Calculated properties

ordered Hf0.5Zr0.5O2 (No. 65), C_Hf; DFT-HSE06 (remark: a further charge may be stable; the carriers may be the host's own; a charge may not be stable); most positive thermodynamically stable charge state 4 e
α-GeTe (R3m), Cl on Te's site; DFT-HSE06 (remark: this method missed its lab check); most positive thermodynamically stable charge state 1 e; lowest stable charge state q 0.00 e
CuAu-ordered GaAlAs2 (P-4m2), Ta on Ga's site, an ordered alloy; DD-RSH-CAM; most positive thermodynamically stable charge state 2 e; lowest stable charge state q 0.00 e
tetragonal barium titanate, Mg_i; DFT-HSE06 (remark: the perfect host is probably unstable at 0 K; a lower state may be missing; a further charge may be stable; this method missed its lab check); most positive thermodynamically stable charge state 2 e; lowest stable charge state q 0.00 e
GaAl7N8 (Cm), Ti on Al's site, an ordered alloy, on the 4b site with 4 N neighbours at a mean 1.89 Å; r2SCAN with HSE06 band edges (remark: this method missed its lab check); most positive thermodynamically stable charge state 1 e; lowest stable charge state q -1 e
rhombohedral aluminum fluoride, Ru_i; r2SCAN with HSE06 band edges (remark: a lower state may be missing; the carriers may be the host's own; a charge may not be stable; the guest may have taken a host atom's site; a further charge may be stable); most positive thermodynamically stable charge state 4 e
monoclinic hafnium oxide, Si_O, Wyckoff 4e, neighbour shell 3 × Hf + 1 × O, d_avg = 2.19 Å; r2SCAN with HSE06 band edges (remark: a further charge may be stable); most positive thermodynamically stable charge state 6 e
ferroelectric LiTaO3 (R3c), Ru on Ta's site; DD-RSH-CAM (remark: a further charge may be stable); most positive thermodynamically stable charge state 3 e; lowest stable charge state q -3 e